Calculated properties

Task: estimate the GGA-PBEsol result for the (021) surface of MgPtBe2 [Cmcm].
Answer: work function Φ 3.85 eV

Q: What does r2SCAN+rVV10 give for (H3O)NO3 [R3c, no. 161]?
A: The crystal density is 1.93 g/cm3, the energy relative to competing phases is 8 meV per atom and the cohesive energy E_c is 3.64 eV per atom.
Experimentally, (H3O)NO3 (solid, Pna21) has a density of 1.764 g/cm³ (194 K).

Task: estimate the r²SCAN result for the (110) MgBe3Te4 surface [I-42m, no. 121].
Answer: γ_surf 0.38 J/m^2

Task: estimate the Meep, on r2SCAN+rVV10 with the gap of G₀W₀@r2SCAN result for SbOCl [R-3, no. 148] (gap: G0W0, wavelength: 193, period: 100, width: 30, height: 150).
Answer: wire grid polarizer contrast ratio at 193 nm 32.7 dB and transmission of the wire grid at 193 nm 20 %